Simulation summary

SG4 predicts that the ZrNi₂Al₅(100) surface (space group I4/mmm) (t_film = 4.0 Å) has a work function φ of 4.3 eV.